{"compound": "AgZn19Ge20N40", "space_group": "P1", "method": "r2SCAN", "ρ_calc [g/cc]": 6.11, "energy relative to competing phases [meV atom⁻¹]": 36, "cohesive energy per atom [eV/atom]": 4.04}